First-principles data

HfVSe2Te2 (Pm, #6), freestanding sheet, 2 layers; PBE+D3(BJ) (remark: doubtful); work function 5.12 eV
zirconium titanium nitride (Zr2Ti3N5) (C2/m, #12), (001)-oriented surface, 19.5 Å film; DFT (PBE); work function 2.12 eV
1T-TiSSe, freestanding sheet, 2 layers; DFT-LDA (remark: doubtful); work function 5.74 eV
Bi3SbTe6, Sn atom occupying a Bi lattice site (site 2 of 3) in a sheet, 1 in 6; DFT (PBEsol) (remark: doubtful); work function 4.94 eV
Hf3S2Se2Te2 (C2/m, #12), freestanding sheet, 1 layer; DFT-LDA (remark: doubtful); work function 5.12 eV
Cu-Bi compound Cu3Bi2 (P-3m1, #164), freestanding sheet, 3 layers; PBEsol+D3; work function 4.23 eV
zirconium titanium silicide (ZrTiSi2) (Pmn21, #31), (100)-oriented surface, 7.4 Å film; DFT (PBE); work function 3.44 eV
TiGeSi (010) (C2/c, #15), 8.4 Å film; DFT (PBEsol); work function 4.52 eV
NiZnAs2Te2 (100) (Pmn21, #31), 6.5 Å film; DFT (PBE); work function 4.53 eV
B20 RuGe (001) (P213, #198), 4.8 Å film; DFT (PBEsol); work function 4.80 eV
PdTe, (11-20) film, about 10 Å thick; HSE06 hybrid DFT (remark: doubtful: this k-mesh is coarse for a metal); work function 4.90 eV
TiVGe2 (Imm2), (100) surface, 6.4 Å film; DFT (PBE); work function 3.87 eV